Compound & Case & Method & Remark & Intrinsic E$_{c}$ from the steepest slope of the path (forward) [MV/cm] & Intrinsic switching field from the maximum slope of the energy path, backward [MV/cm] \\
\hline
polar orthorhombic Hf$_{0.5}$Zr$_{0.5}$O$_{2}$ (space group 29) with a cation-site Ce fraction of 6.25% & (001)-oriented film at 0% epitaxial strain, biaxial, one Hf$_{15}$Zr$_{15}$Ce$_{2}$O$_{64}$ special quasirandom structure, uniform switching through the Pbcm phase, oxygen ions passing through the cation planes & r²SCAN+rVV10 & this method missed its lab check; real films switch at far lower fields & 15.3 & 15.3 \\
polar orthorhombic (Pca21) Hf0.5Zr0.5O2 with Ca on 6.25% of the cation sites and compensating vacancies on 3.12% of the O sites & stress-free, one quasi-random Hf15Zr15Ca2O62 cell, uniform polarization reversal with oxygen crossing the cation planes, through Pbcm & r²SCAN+rVV10 & this method missed its lab check; real films switch at far lower fields & 17.8 & 17.9 \\
wurtzite GaN doped with 33.3% Yb on the cation sites & zero external stress, single Ga$_{32}$Yb$_{16}$N$_{48}$ SQS cell, concerted ferroelectric switching via layered hexagonal geometry & r²SCAN+rVV10 & this method missed its lab check; real films switch at far lower fields & 22.0 & 22.1 \\
polar orthorhombic Hf$_{0.5}$Zr$_{0.5}$O$_{2}$ (space group 29) with a cation-site Si fraction of 6.25% & biaxially strained (0%) (111) film, single Hf$_{15}$Zr$_{15}$Si$_{2}$O$_{64}$ SQS, coherent polarization reversal by exchange of the polar and nonpolar spacer layers & PBEsol & the same calculation in r2SCAN+rVV10 missed its lab check; another path to the same state is lower; real films switch at far lower fields & 7.2 & 7.4 \\
polar orthorhombic (Pca21) Hf0.5Zr0.5O2 with uncompensated vacancies on 3.12% of the O sites & stress-free, one quasi-random Hf16Zr16O62 cell, uniform polarization reversal with the polar and spacer layers swapping roles & LDA & the same calculation in r2SCAN+rVV10 missed its lab check; real films switch at far lower fields & 15.4 & 11.4 \\
Pca2₁ HfO$_{2}$ with 3.12% Sr on cation sites, compensated by vacancies on 1.56% of O sites & (001)-oriented film at -3% epitaxial strain, biaxial, one Hf$_{31}$SrO$_{63}$ special quasirandom structure, uniform switching through the Pbcm phase, oxygen ions passing through the cation planes & LDA & the same calculation in r2SCAN+rVV10 missed its lab check; real films switch at far lower fields & 23.9 & 20.5 \\
Pca2₁ HfO$_{2}$ with 3.12% Ca on cation sites, compensated by vacancies on 1.56% of O sites & film orientation (001), biaxial strain 0%, one Hf$_{31}$CaO$_{63}$ SQS, switching path: uniform, via tetragonal & r²SCAN & the same calculation in r2SCAN+rVV10 missed its lab check; real films switch at far lower fields & 16.0 & 12.7 \\
Pca2₁ Hf$_{0.5}$Zr$_{0.5}$O$_{2}$ with 6.25% Ga on cation sites, compensated by vacancies on 1.56% of O sites & film orientation (001), biaxial strain -1%, one Hf$_{15}$Zr$_{15}$Ga$_{2}$O$_{63}$ SQS, switching path: uniform, via tetragonal & PBEsol & the same calculation in r2SCAN+rVV10 missed its lab check; real films switch at far lower fields & 7.2 & 4.9 \\
polar orthorhombic HfO$_{2}$ (space group 29) with a cation-site Ce fraction of 6.25% & film orientation (111), biaxial strain -2%, one Hf$_{30}$Ce$_{2}$O$_{64}$ SQS, switching path: uniform, via tetragonal & r²SCAN+rVV10 & this method missed its lab check; the tetragonal structure is distorted; real films switch at far lower fields & 22.1 & 16.6 \\
Mo-substituted orthorhombic Pca2_1 ZrO$_{2}$ (Mo on 6.25% of cation sites) compensated by vacancies on 3.12% of cation sites & zero stress, one Zr$_{29}$Mo$_{2}$O$_{64}$ SQS supercell, coherent switching, oxygen moving across the cation planes, Pbcm pathway & LDA & the same calculation in r2SCAN+rVV10 missed its lab check; real films switch at far lower fields & 16.1 & 19.1 \\
polar orthorhombic (Pca21) HfO2 with Sn on 3.12% of the cation sites & stress-free, one quasi-random Hf31SnO64 cell, uniform polarization reversal with oxygen crossing the cation planes, through Pbcm & r²SCAN & the same calculation in r2SCAN+rVV10 missed its lab check; real films switch at far lower fields & 18.1 & 18.0 \\
HfO$_{2}$, polar orthorhombic phase (Pca21) & (011) film, +1% biaxial strain, homogeneous switching via Pbcm with O crossing the cation planes & PBEsol & the same calculation in r2SCAN+rVV10 missed its lab check; real films switch at far lower fields & 17.6 & 17.6 \\
polar orthorhombic (Pca21) Hf0.5Zr0.5O2 with Gd on 3.12% of the cation sites and F on 1.56% of the anion sites & stress-free, one quasi-random Zr16Hf15GdO63F cell, uniform polarization reversal with oxygen crossing the cation planes, through Pbcm & r²SCAN+rVV10 & this method missed its lab check; real films switch at far lower fields & 15.2 & 15.1 \\
polar orthorhombic (Pca21) Hf0.5Zr0.5O2 with La on 6.25% of the cation sites, Ge on 3.12% of the cation sites and compensating vacancies on 1.56% of the O sites & stress-free, one quasi-random Zr15Hf14La2GeO63 cell, uniform polarization reversal with the polar and spacer layers swapping roles & r²SCAN+rVV10 & this method missed its lab check; includes an atom's hop to another site; real films switch at far lower fields & 18.5 & 10.3 \\
Mo-substituted orthorhombic Pca2_1 HfO$_{2}$ (Mo on 6.25% of cation sites) compensated by vacancies on 3.12% of cation sites & zero stress, single Hf$_{29}$Mo$_{2}$O$_{64}$ SQS cell, homogeneous polarization switching with polar and spacer layers interchanged & r²SCAN & the same calculation in r2SCAN+rVV10 missed its lab check; another path to the same state is lower; real films switch at far lower fields & 17.6 & 13.6 \\
wurtzite-type Al$_{0.75}$Sc$_{0.25}$N doped with magnesium on 4.17% of the cation sites and oxygen on 4.17% of the anion sites & zero external stress, single Al$_{34}$Sc$_{12}$Mg$_{2}$N$_{46}$O$_{2}$ SQS cell, concerted ferroelectric switching via layered hexagonal geometry & PBEsol & the same calculation in r2SCAN+rVV10 missed its lab check; real films switch at far lower fields & 12.5 & 12.1 \\
polar orthorhombic (Pca21) Hf0.5Zr0.5O2 with Sc on 6.25% of the cation sites and compensating vacancies on 1.56% of the O sites & (111) film at -1% biaxial strain, one quasi-random Hf15Zr15Sc2O63 cell, uniform polarization reversal through the tetragonal structure & r²SCAN & the same calculation in r2SCAN+rVV10 missed its lab check; real films switch at far lower fields & 12.3 & 10.4 \\
Pca2₁ ZrO$_{2}$ with 6.25% Co on cation sites, compensated by vacancies on 3.12% of O sites & zero stress, one Zr$_{30}$Co$_{2}$O$_{62}$ SQS supercell, coherent switching, oxygen moving across the cation planes, Pbcm pathway & r²SCAN+rVV10 & this method missed its lab check; real films switch at far lower fields & 13.2 & 13.1 \\
Pca2₁ Hf$_{0.5}$Zr$_{0.5}$O$_{2}$ with 3.12% Ba on cation sites, compensated by vacancies on 1.56% of O sites & σ = 0, Zr$_{16}$Hf$_{15}$BaO$_{63}$ SQS (one configuration), homogeneous P reversal through P4_2/nmc & r²SCAN & the same calculation in r2SCAN+rVV10 missed its lab check; real films switch at far lower fields & 11.5 & 5.3 \\
wurtzite AlN doped with 8.33% In on the cation sites & (0001) epitaxial film, biaxial strain of -1%, alloy modelled by one Al$_{44}$In$_{4}$N$_{48}$ SQS, spatially uniform P reversal passing through hexagonal BN-like layers & LDA & the same calculation in r2SCAN+rVV10 missed its lab check; real films switch at far lower fields & 42.3 & 42.4 \\
polar orthorhombic (Pca21) ZrO2 with Be on 3.12% of the cation sites and compensating vacancies on 1.56% of the O sites & stress-free, one quasi-random Zr31BeO63 cell, uniform polarization reversal through the tetragonal structure & LDA & the same calculation in r2SCAN+rVV10 missed its lab check; real films switch at far lower fields & 9.7 & 14.3 \\
Pca2₁ HfO$_{2}$ with 6.25% Yb on cation sites, compensated by vacancies on 1.56% of O sites & zero stress, one Hf$_{30}$Yb$_{2}$O$_{63}$ SQS supercell, coherent switching, oxygen moving across the cation planes, Pbcm pathway & PBEsol & the same calculation in r2SCAN+rVV10 missed its lab check; real films switch at far lower fields & 19.0 & 18.5 \\
wurtzite GaN with Be on 12.5% of the cation sites and compensating vacancies on 4.17% of the N sites & stress-free, one quasi-random Ga42Be6N46 cell, uniform polarization reversal through the layered hexagonal structure & LDA & the same calculation in r2SCAN+rVV10 missed its lab check; real films switch at far lower fields & 43.6 & 40.2 \\
Pca2₁ Hf$_{0.5}$Zr$_{0.5}$O$_{2}$ with 6.25% Yb on cation sites, compensated by vacancies on 1.56% of O sites & zero stress, one Hf$_{15}$Zr$_{15}$Yb$_{2}$O$_{63}$ SQS supercell, coherent switching, oxygen moving across the cation planes, Pbcm pathway & r²SCAN+rVV10 & this method missed its lab check; real films switch at far lower fields & 17.8 & 15.9 \\
polar orthorhombic ZrO$_{2}$ (space group 29) with a cation-site Ge fraction of 6.25% & (111)-oriented film at -1% epitaxial strain, biaxial, one Zr$_{30}$Ge$_{2}$O$_{64}$ special quasirandom structure, uniform switching through the Pbcm phase, oxygen ions passing through the cation planes & PBEsol & the same calculation in r2SCAN+rVV10 missed its lab check; real films switch at far lower fields & 15.8 & 16.3 \\
wurtzite AlN doped with 8.33% Sc on the cation sites & (0001) epitaxial film, biaxial strain of +1%, alloy modelled by one Al$_{44}$Sc$_{4}$N$_{48}$ SQS, spatially uniform P reversal passing through hexagonal BN-like layers & LDA & the same calculation in r2SCAN+rVV10 missed its lab check; real films switch at far lower fields & 27.5 & 27.7 \\
wurtzite AlN doped with 8.33% Gd on the cation sites & (0001) epitaxial film, biaxial strain of 0%, alloy modelled by one Al$_{44}$Gd$_{4}$N$_{48}$ SQS, spatially uniform P reversal passing through hexagonal BN-like layers & PBEsol & the same calculation in r2SCAN+rVV10 missed its lab check; real films switch at far lower fields & 32.3 & 32.3 \\
polar orthorhombic ZrO$_{2}$ (space group 29) with a cation-site Te fraction of 3.12% & σ = 0, Zr$_{31}$TeO$_{64}$ SQS (one configuration), homogeneous P reversal through P4_2/nmc & r²SCAN+rVV10 & this method missed its lab check; real films switch at far lower fields & 13.8 & 13.3 \\
Pca2₁ Hf$_{0.5}$Zr$_{0.5}$O$_{2}$ with 6.25% La on cation sites, compensated by vacancies on 1.56% of O sites & film orientation (111), biaxial strain +2%, one Hf$_{15}$Zr$_{15}$La$_{2}$O$_{63}$ SQS, switching path: uniform, via tetragonal & r²SCAN+rVV10 & this method missed its lab check; the tetragonal structure is distorted; real films switch at far lower fields & 17.5 & 5.5 \\
Ce-doped Pca21 ZrO$_{2}$, 12.5% of cation sites, with (100)-layered dopants occupying adjacent cation planes in sequence & stress-free Zr$_{28}$Ce$_{4}$O$_{64}$ supercell, uniform polarization switching through the Pbcm phase, oxygen passing through the cation planes & LDA & the same calculation in r2SCAN+rVV10 missed its lab check; real films switch at far lower fields & 13.1 & 13.1 \\
Sc- and F-doped o-Hf$_{0.5}$Zr$_{0.5}$O$_{2}$ (Pca2₁), Sc on 6.25% of cation sites and F on 3.12% of anion sites & zero stress, single Hf$_{15}$Zr$_{15}$Sc$_{2}$O$_{62}$F$_{2}$ SQS cell, homogeneous polarization switching with polar and spacer layers interchanged & PBEsol & the same calculation in r2SCAN+rVV10 missed its lab check; another path to the same state is lower; real films switch at far lower fields & 17.4 & 12.8 \\
ZrO$_{2}$, polar orthorhombic phase (Pca21) & stress-free, uniform polarization reversal with oxygen crossing the cation planes, through Pbcm & r²SCAN & the same calculation in r2SCAN+rVV10 missed its lab check; real films switch at far lower fields & 14.5 & 14.5 \\